First-principles data

## PtNiNb [C2/c]
HSE06 results
lowest optical phonon frequency at Γ (imaginary shown as negative): 92.36 cm-1

## SnSc2Se5 [P-1]
PET-OMAD-S+D3(BJ) (machine-learned potential) results
lowest optical phonon frequency at Γ (imaginary shown as negative): -31.27 cm-1